Simulation summary

Within r²SCAN+SOC, Ag5Au3CuSn2 (Cm) (remark: doubtful: it includes the strain energy of another functional's geometry) is found to have an energy of mixing from Au8CuSn2 and Ag8CuSn2 in the C2/m structure of 3.023 meV/atom.